DFT-HSE06 run on H_i near the SiO₂/Si-strained Si₀.₅Ge₀.₅(001) interface, 1.8 Å into the amorphous SiO2 from interface 1, bonded to 1 Si at charge +1, bonded to 1 Si at charge -1 (remark: one site in one model; one charge is only metastable; this method missed its lab check) finished: vertical CTL from q = +1 to q = 0 with respect to the Si₀.₅Ge₀.₅ VBM = 0.10 eV, structural relaxation energy after vertical charging, q = +1 to q = 0 = 0.34 eV, total mass-weighted displacement, +1/0 = 4.4 amu^½ Å
DFT-HSE06 run on Ge vacancy near the interface of pseudomorphic Si₀.₅Ge₀.₅ on Si(001), 4.9 Å into the Si0.5Ge0.5 from interface 1, at a site bonded to 2 Ge + 2 Si (remark: one site in one model; this method missed its lab check; includes rebonding) finished: vertical CTL from q = -2 to q = -1 with respect to the Si₀.₅Ge₀.₅ VBM = 0.26 eV, structural relaxation energy after vertical charging, q = -2 to q = -1 = 0.27 eV, total mass-weighted displacement, -1/-2 = 8.1 amu^½ Å